Calculated properties

compound; space group; case; method; magnetization M [μB per atom]
Ni4Pd3Pt; I4/mmm; +3% biaxial strain in the (001) plane, other dimensions held; TM; 0.57